DFT results

Crystal	Space group	Case	Functional	Remark	Result
amorphous indium gallium zinc oxide with an atomic ratio of In:Ga:Zn = 3:2:1	-	O atom (bonded to 3 In and 1 Ga; 3.00 Å from the defect) at an O vacancy (charge 0; the missing O was bonded to 2 In and 1 Ga; nearest metals In at 1.5 Å, In at 1.8 Å, Ga at 2.2 Å, In at 3.6 Å and Ga at 3.7 Å)	r2SCAN meta-GGA	not checked against measurements; a learned potential made the glass; the structure isn't a minimum in HSE06; with the core hole its sign may differ	initial-state chemical shift of the O 1s binding energy from its mean in the defect-free film 0.64 eV; initial-state O 1s core-level binding energy shift relative to the same atom in the defect-free structure 0.00 eV
reconstructed β-Si3N4(0001) surface, free of adsorbates	-	one impact of a neutral 25 eV C atom, incident along the normal, on a line that passes 1.78 Å from N 0.8 Å below the top and 0.46 Å from Si 1.9 Å below the top, slab at 0 K	PBEsol on r2SCAN geometries	not checked against measurements; one trajectory, not a mean	energy of the relaxed slab containing the C, plus the ejecta at rest, minus that of the untouched slab and the free projectile -5.72 eV
(110)-oriented BaTiO3/BaZrO3 perovskite superlattice	-	2 and 2 cation planes in turn, stress-free	r2SCAN+rVV10	not checked against measurements	formation energy relative to 0.5 perovskite BaTiO3 + 0.5 perovskite BaZrO3 21.2 meV per formula unit
an extra Na atom in amorphous NbN	-	relaxed from the largest voids, mean over sites	PBEsol on r2SCAN geometries	the same calculation in r2SCAN missed its lab check; a learned potential made the glass; an estimate, as the glass settled further at some sites; the glass settled further at some sites; single hops understate the barrier to diffusion	saddle-point solution energy of the lowest-barrier hop vs. bulk Na 2.88 eV
N on Si's site near the interface of SiO2 on Si(001) (model 2)	-	0.8 Å into the amorphous SiO2 from interface 1	HISS	one site in one model; a metastable level in HSE06; includes a wider rearrangement of the stack; the same calculation in HSE06 missed its lab check	E_t − E_v (0/-1), Si 0.24 eV
reaction Rh(CH2CHCHCH2)(Cp)* → Rh(CH2CHCHCH2)* + (Cp)* on Rh(111) precovered with 10.2 O per nm²	-	1.57 nm² cell	rev-vdW-DF2	this method missed its lab check on clean surfaces' barriers; an adsorbate's ring lies on the surface, and has nearly left its metal; the saddle has no imaginary mode on a rigid slab	activation energy from the adsorbed reactant 0.20 eV
free-standing (101) slab of tetragonal (P42/nmc) Hf0.5Zr0.5O2 with 5 cation layers	-	indexed on a 3.6 × 3.6 × 5.2 Å cell, Hf and Zr in alternate planes, with 3 NH3 taken up on each face per 45 Å² cell	r2SCAN+rVV10	not checked against measurements; it may have no barrier to the lower form; sensitive to the arrangement of H; only metastable	absolute value of the vacuum-level discontinuity across the film 0.08 eV
B-Nb2O5	C2/c	interstitial Au, with the pure elements as reservoirs	rev-vdW-DF2 with HSE06 band edges	a lower state may be missing; not checked against measurements	ΔH_f (E_F = E_VBM + E_g/2) 2.32 eV; most stable charge state with the Fermi level at midgap 1 e
α-Al2O3	R-3c	Ca on Al's site next to Ga on Al's site, charge 0, spin 1/2, about C1 symmetry, nucleus: Ga with 5 O at 1.84 to 2.10 Å, part of the defect, 2.3 Å from the atom with the most spin	HSE06 hybrid DFT	-	⁶⁹Ga quadrupole coupling constant 23.0 MHz; asymmetry of the EFG tensor 0.70; integrated spin magnetization in the atom's Voronoi volume -0.007 electrons; N_s↑ − N_s↓ in the atom's PAW sphere -0.004 electrons; spin-up minus spin-down p occupation in the atom's PAW sphere -0.008 electrons; d-orbital spin population in the atom's PAW sphere 0.002 electrons
clean TiN(100)	-	Br atom (bonded to Ti of the surface) of adsorbed atomic Br, coverage 0.86 per nm²	PBEsol ΔSCF on r2SCAN+rVV10 geometries	not checked against measurements	Br 3d5/2 binding energy shift relative to Br bonded to H in gas-phase HBr (work function of the adsorbate-free surface added) -6.00 eV
Ge on Si's site near the interface of SiO2 on Si0.75Ge0.25(001) strained to Si	-	5.5 Å into the amorphous SiO2 from interface 2, at a site bonded to 4 O	r2SCAN meta-GGA	one site in one model; shallow levels aren't counted	lowest-energy charge state over the entire Si0.75Ge0.25 bandgap 0.00 e
hydroxylated monoclinic HfO2(-111), with 2.3 terminal OH, 2.3 bridging OH and 2.3 H2O per nm²	-	reaction O-H* + Hf(NEtMe)4 → O-Hf(NEtMe)3* + HNEtMe (first ligand exchange), 1.31 nm² cell	rev-vdW-DF2//r2SCAN+rVV10	not checked against measurements; other bonds change too	E(separated products) − E(separated reactants) -0.54 eV; energy required to desorb the gaseous product 0.81 eV
reactant complex of the gas-phase oxidative addition Pt(CH3)2(cod) + HF → PtH(CH3)2(cod)F	-	singlet; cod: 1,5-cyclooctadiene	ωB97X-D3(BJ)	-	fluorine–hydrogen distance for the bond that the reaction cleaves 0.95 Å; Mayer bond order of the F–H bond broken in the reaction 0.85; d(Pt–F) for the bond formed by the reaction 3.19 Å; Mayer bond order of the new Pt–F bond made by the reaction 0.08; d(Pt–H) for the bond formed by the reaction 2.28 Å; Mayer bond order of the new Pt–H bond made by the reaction 0.07
bare (111) slab of bixbyite-phase In2O3	-	Si atom (bonded to 2 N and 2 C) of intact adsorbed SiMe2(NMe2)2, coverage 0.56 per nm²	r2SCAN+rVV10	-	d_min(Si–N) 1.81 Å; longest Si–N bond 1.83 Å; d_min(Si–C) 1.85 Å; longest Si–C bond 1.88 Å; height above the topmost non-hydrogen atom of the adsorbate-free surface 2.0 Å
the reactant complex of the gas-phase oxidative addition Mo(CH2CHCHCH2)2 + NH3 → MoH(CH2CHCHCH2)2(NH2)	-	triplet	PBE0-D3(BJ)//ωB97X-D3(BJ)	not checked against measurements	enthalpy change from the free reactants at 298 K -79.4 kJ/mol
cubic aluminium antimonide	-	Cd-on-Al substitution, in the growth that favours it most, with chemical potentials relative to the elements of -0.16 eV for Cd and -0.48 eV for Al	r2SCAN+rVV10 with HSE06 band edges	not checked against measurements	formation energy in the -1 charge state with the Fermi level at the valence band maximum 1.14 eV; ΔH_f (E_F = E_VBM + E_g/2) 0.26 eV
layered hexagonal GaN doped with 33.3 cat% Gd, held flat	-	clamped to the wurtzite phase's (0001) plane at 0% biaxial strain, one quasi-random Ga32Gd16N48 cell	r2SCAN+rVV10	not checked against measurements	energy relative to the wurtzite film 354.1 meV per formula unit
single-layer NbOI2-type TaOClI in which Cl and I occupy alternate bridge sites and each short metal pair straddles a bridging Cl	-	relaxed from a polar start	DFT-LDA	not checked against measurements; it has no polar well	valence band edge E_v relative to the vacuum above the top surface -5.660 eV; conduction-band minimum (CBM) measured from the upper-surface vacuum level -4.876 eV
pristine Pt(111)	-	surface Pt atom (bonded to 9 Pt, and to O of the adsorbate; level with the adsorbate-free surface's top heavy atom; one of 3 alike) beside intact adsorbed O2, coverage 0.94 per nm²	PBEsol ΔSCF on r2SCAN+rVV10 geometries	-	Pt 4f7/2 binding energy (referenced to the Fermi level, calibrated to one measured line) 71.12 eV; XPS chemical shift of Pt 4f7/2 from the substrate component 0.06 eV
H adatom on Si-precovered (11.7 per nm²), Si-terminated NbSi2(10-12)	-	1.53 nm² cell	optB88-vdW//rev-vdW-DF2	the same calculation in rev-vdW-DF2 missed its lab check on clean surfaces; the layer has a lower arrangement that the search missed	formation energy relative to H2(g) -0.54 eV; change in adsorption energy relative to the clean surface (positive = weaker binding) -0.11 eV
amorphous In-Zn-O with In:Zn = 1:3	-	O atom (bonded to 3 In and 1 Zn; 3.13 Å from the defect) at interstitial H (charge -1; as H on metal; nearest metals Zn at 1.7 Å, Zn at 1.8 Å, Zn at 2.4 Å, Zn at 3.0 Å and Zn at 3.3 Å)	r2SCAN meta-GGA	not checked against measurements; a learned potential made the glass; it may ionize in a larger cell; usually not the lowest form at this charge; without the cell's charged background, about 0.2 eV higher per unit of positive charge; with the core hole its sign may differ	initial-state chemical shift of the O 1s binding energy from its mean in the defect-free film 0.04 eV; initial-state O 1s core-level binding energy shift relative to the same atom in the defect-free structure -0.01 eV
cubic Al (aluminium)	Fm-3m	solute element Cu at the (111)-oriented free surface, unreconstructed, with the B step (close-packed, with a triangular microfacet), on the vicinal (332) surface with terraces 13.1 Å wide, one Cu per 8.5 Å of step	DFT (PBEsol)	the same calculation in r2SCAN+rVV10 missed its lab check	step-edge binding energy E_b (most favourable terrace site to most favourable step site, positive for attraction to the step) 0.17 eV; change in step formation energy per unit length when Cu moves from a terrace site to a step site -20 meV/Å; log₁₀ of the step/terrace Boltzmann population ratio per site at 25 °C (lowest-energy site of each, dilute limit) 2.9; log₁₀ of the step/terrace Boltzmann population ratio per site at 200 °C (lowest-energy site of each, dilute limit) 1.8; log₁₀ of the step/terrace Boltzmann population ratio per site at 400 °C (lowest-energy site of each, dilute limit) 1.3
CH3CH(CH3)CH3 adsorbed on Al-terminated γ-TiAl(110) precovered with 4.4 Al(CH3) per nm²	-	1.37 nm² cell	r2SCAN+rVV10//rev-vdW-DF2	the same calculation in rev-vdW-DF2 missed its lab check on clean surfaces; the slab's lower magnetic state isn't used	E_ad (negative = bound) -0.31 eV; change in adsorption energy relative to the clean surface (positive = weaker binding) 0.00 eV
NiCl2 + N2H4 → Ni(NH2)2Cl2 (gas phase, oxidative addition)	-	-	r2SCAN-D4//ωB97X-D3(BJ) (ωB97X-V for some structures)	the same calculation in ωB97M-V missed its lab check on activation energies; spin-contaminated; part of the path wasn't followed, so the barrier may be higher	enthalpy of the singlet transition state relative to the separated reactants at 298 K 55.4 kJ/mol
Si(111) surface with each topmost Si atom bonded to one H atom	-	etch step Br2(g) → Br (on a further Si) + Br (on a further Si), with the surface's Si-Si parted, and Si-H formed (the first reaction of Br2 near the Ge-Si back bond of (*Si)GeBr3), 1.15 nm² cell	transition-state theory on r2SCAN+rVV10	this method missed its lab check on barriers; another bond may react more easily	log10(r/s⁻¹) for barrier crossing per vacant site from the gas at 1 Torr and 25 °C -6.1; log10(r/s⁻¹) for barrier crossing per vacant site from the gas at 1 Torr and 250 °C -2.7; log10(r/s⁻¹) for barrier crossing per vacant site from the gas at 1 Torr and 600 °C -0.8; base-10 logarithm of the first-order rate constant in s⁻¹ for reaction of the adsorbed reactant at 25 °C -1.7; base-10 logarithm of the first-order rate constant in s⁻¹ for reaction of the adsorbed reactant at 250 °C 4.1; base-10 logarithm of the first-order rate constant in s⁻¹ for reaction of the adsorbed reactant at 600 °C 7.2
Si_i point defect near the SiO2-on-Si3N4 interface	-	6.6 Å into the amorphous Si3N4 from interface 2, bonded to 4 N at charge +4, bonded to 1 H + 2 N + 1 Si at charge -2, Fermi level at the VBM of amorphous Si3N4, against Si	HSE06 hybrid DFT	one site in one model; includes a wider rearrangement of the stack; the defect moves or rebonds away from this site; not converged with the cell's size; its depth differs with its charge; not checked against measurements	E_form(q = -2) 6.81 eV
amorphous indium gallium zinc oxide with an atomic ratio of In:Ga:Zn = 2:1:3	-	H on metal at an O vacancy holding one H (charge +1)	HSE06 on r2SCAN geometries	such values missed their lab check, which had only other elements; a learned potential made the glass; some sites include a lasting rearrangement of the glass	size of the quadrupole coupling C_Q of ²H, mean over the 6 sites where it's bonded to 1 In and 1 Zn 0.051 MHz
isolated gold adatom on the (111) surface of iridium subjected to 3% tensile biaxial strain	-	-	transition-state theory on RPBE with r2SCAN+rVV10's prefactor	not checked against measurements	hop frequency per pathway in the easiest direction at 25 °C 3.4e+09 s⁻¹; hop frequency per pathway in the easiest direction at 100 °C 1.1e+10 s⁻¹; hop frequency per pathway in the easiest direction at 250 °C 4.3e+10 s⁻¹
N on O's site near the interface of amorphous Al2O3 on amorphous InGa3Zn2O8	-	0.2 Å into the amorphous InGa3Zn2O8 from interface 1, at a site bonded to 1 Al + 1 Ga + 1 Zn	r2SCAN meta-GGA	one site in one model; the glass itself may hold the carrier; the same calculation in HSE06 missed its lab check	(0/-1) charge transition level above the VBM of amorphous InGa3Zn2O8 1.59 eV
interstitial H near the interface of orthorhombic HfO2(100) on amorphous SiO2	-	4.0 Å into the orthorhombic HfO2 from interface 2, bonded to 1 O at charge +1, bonded to 3 Hf at charge -2	TASK	one site in one model; shallow levels aren't counted	most stable charge state for E_F at the valence band maximum of orthorhombic HfO2 1 e; favored charge state at E_F = E_C of orthorhombic HfO2 -1 e
unsupported (001) nanosheet comprising 6 cationic layers of m-Hf0.5Zr0.5O2 (P21/c)	-	Hf and Zr in alternate planes, 2×1 cell, bare, doped with 1 Ba for Hf and 1 O vacancy per 53 Å² cell, dopants in the second cation layer at the face with the lower vacuum level before doping	r2SCAN+rVV10	not checked against measurements	mean change on doping in the bond vectors of cation layer 1, counted from the face with the higher vacuum level before doping 0.02 Å; mean change on doping in the bond vectors of cation layer 2, counted from the face with the higher vacuum level before doping 0.02 Å; mean change on doping in the bond vectors of cation layer 3, counted from the face with the higher vacuum level before doping 0.05 Å; mean change on doping in the bond vectors of cation layer 4, counted from the face with the higher vacuum level before doping 0.14 Å; mean change on doping in the bond vectors of cation layer 5, counted from the face with the higher vacuum level before doping 0.60 Å; mean change on doping in the bond vectors of cation layer 6, counted from the face with the higher vacuum level before doping 0.81 Å
hexagonal TaB2 (tantalum diboride)	P6/mmm	La-on-Ta substitution	PBEsol on r2SCAN geometries	not checked against measurements	solution energy of La relative to bulk La and bulk Ta 3.42 eV